First-principles data

crystal; space group; theory; band gap at 300 K using r2SCAN phonons [eV]
corundum (alumina); -; HSE06's gap, shifted by Allen-Heine-Cardona theory (r2SCAN) and a learned potential's expansion (of a structure that only it relaxed); 7.17
TlCaBr3; Cmcm; HSE06's gap, shifted by Allen-Heine-Cardona theory (r2SCAN) and a learned potential's expansion (of a structure that only it relaxed); 4.07